Within PET-OMat-S (machine-learned potential), ordered NaTa0.5Nb0.5O3 [Fm-3m] (at p = 12 GPa) is found to have a ΔH relative to Pmm2 of 1.75 meV per atom.